monoclinic HfO<sub>2</sub>, H–La defect pair (H<sub>i</sub>–La<sub>Hf</sub>), net spin 0 μB at charge 0 and 1 μB at charge -1 by r²SCAN (remark: one charge is never the lowest (negative U); one charge would lose its carrier to a band; from an extrapolated curve; such values missed their lab check) -> relaxation energy (charge -1, from the geometry of charge 0) 0.64 eV, Huang Rhys factor (charge -1, from the geometry of charge 0) 18